Computed values

We ran rev-vdW-DF2//r2SCAN+rVV10 on hydroxylated bixbyite In2O3(111) (3.4 bridging OH per nm²) with adsorbed B2H6 (coverage 0.56 per nm², reacted: split into 2 × BH2 (on O) and H2 (unbound), 4 B-H bonds opened and 1 H-H bond formed) (remark: not checked against measurements; electrons probably enter the slab's conduction band, so it's sensitive to the cell and method; other products may be lower) and found that its energy change on reactive adsorption of the gas-phase molecule (negative if exothermic) is -1.53 eV.

We ran RPBE//rev-vdW-DF2 on atomic H adsorbed on Ru(10-15) precovered with 0.6 cymene per nm² (1.69 nm² cell, cymene: p-cymene) (remark: the same calculation in rev-vdW-DF2 missed its lab check on clean surfaces; the search may have missed a lower arrangement of the layer) and found that its ΔEf (vs. H2(g)) is -0.57 eV.

We ran HSE06+rVV10 on r2SCAN+rVV10 geometries on V/1T-PtS2 monolayer with one upper-face S monovacancy (one V atom, no substrate) (remark: the same calculation in r2SCAN+rVV10 missed its lab check; a lower state that displaces an atom of the sheet isn't counted) and found that its Eb at the lowest-energy site, relative to the free atom (positive = bound) is 4.40 eV.

We ran TASK on an interfacial In dangling bond backed by two P and one O, with Cl added, in HfO2 on In-terminated InP(001) (in InP, 1.0 Å from the lower cation-terminated InP(001)/HfO2 interface (no. 2)) (remark: one site in one model; shallow levels aren't counted; a lower structure may be missing; the passivant also bonds to other atoms) and found that its most stable defect charge state with the Fermi energy at the valence-band maximum of InP is 2 e and its q(EF = E_CBM), InP is 0.00 e.

When aluminum incorporated on the zirconium sublattice paired with tantalum incorporated on the zirconium sublattice in monoclinic ZrO2 (P21/c, monoclinic) (charge +1, spin 1/2, about C1 symmetry, nucleus: Ta with 7 O at 1.95 to 2.26 Å, part of the defect, 4.04 Å from the atom with the most spin) is calculated with PBEsol on HSE06 geometries (remark: transition-metal guests' couplings missed their lab check; a lower, rearranged state exists; the isotropic part lacks core polarization), the tantalum-181 axial hyperfine constant (A∥ − a)/2 is 0.26 MHz.

We ran ωB97M-V/C-PCM//B3LYP-D4 on the aqueous cleavage of the Sn-O bond of Sn(CH3)2(OH)-OSn(OH)2CH3 (a cluster model of a tin-oxo resist) by H3PO4 (3 further explicit waters, etchant at 1 mol/L, a path on which the metal first binds the new group) (remark: this method missed its lab check; no saddle was found, so a constrained structure stands in for it; includes the metal's uptake of water; the metal may hold too few waters; forms with a further bridge, which can be much lower, were left out) and found that its Gibbs energy of the Sn–O cleavage transition state (TS2) at 25 °C measured from the reactants at infinite separation is -7.8 kJ/mol.

We ran DD-r2SCAN on aluminum incorporated on the gallium sublattice paired with an oxygen vacancy in β-Ga2O3 (C2/m, monoclinic) (mean bond lengths 1.91 Å to the 3 Ga neighbours of the O site and 2.00 Å to the 6 O neighbours of the Ga site, net magnetization 0 μB at charge +2 and 1 μB at charge +1, metastable configuration of charge +2) (remark: one charge is never the lowest (negative U); the pair isn't bound at some charges; such values missed their lab check) and found that its reorganisation energy λ for q = +2, starting at the q = +1 equilibrium geometry is 1.94 eV.

We ran hybrid DFT (HSE06) on magnesium incorporated on the silicon sublattice paired with silicon on the nitrogen site in β-Si3N4 (charge 0, spin 1/2, on the N site with 3 Si at a mean 1.73 Å, about Cs symmetry, nucleus: Si with 3 N at 1.87 to 1.99 Å, part of the defect, 4.6 Å from the atom with the most spin) and found that its Voronoi spin population of the atom is 0.001 electrons.

When SiF3I on the Si-terminated ZrSi2(021) surface (axes c < a < b) is calculated with rev-vdW-DF2 (remark: this method missed its lab check on binding energies), the harmonic ΔG_ads at 200 °C, 10 Pa is 0.80 eV, the harmonic ΔG_ads at 300 °C, 10 Pa is 1.04 eV and the harmonic ΔG_ads at 400 °C, 10 Pa is 1.28 eV.

When an O atom (bonded to 3 In and 1 Ga at 1.95 to 2.36 Å) in amorphous In-Ga-O with In:Ga = 2:1 (non-defective cell, melt-quench realization 7) is calculated with HSE06 on r2SCAN geometries (remark: such values missed their lab check; a learned potential made the glass), the ¹⁷O C_Q is 2.25 MHz.

We ran optB86b-vdW on r2SCAN geometries on manganese incorporated on the tantalum sublattice in Ta5N6 (P63/mcm, hexagonal) (lowest-energy inequivalent site) (remark: a structure wasn't relaxed in its final electronic state) and found that its Mn magnetic moment is 3.76 μB.

When polar orthorhombic (Pca21) Hf0.5Zr0.5O2 with Eu on 12.5% of the cation sites and compensating vacancies on 3.12% of the O sites (fully relaxed (zero stress), one Hf14Zr14Eu4O62 SQS realization, single ferroelectric domain, Voigt axes 1 ∥ long lattice vector and 3 ∥ P counted from fluorite) is calculated with hybrid DFT (HSE06) (remark: not checked against measurements), the d33 is -0.6 pm/V, the d31 is 0.3 pm/V, the d32 is -2.7 pm/V, the d15 is 2.3 pm/V, the d24 is 8.4 pm/V and the thin-film piezoelectric coefficient d33,f along c, substrate-clamped is -1.47 pm/V.